Ti at the Σ11 (332)[1-10] symmetric tilt grain boundary in fcc Al (one solute atom per 1.12 nm²) was studied in DFT (r2SCAN) (remark: not checked against measurements; may depend on the cell's size), where its ΔE_seg,FS from substitutional bulk Al, minimum-energy site on either fracture surface, negative if bound equals 0.03 eV.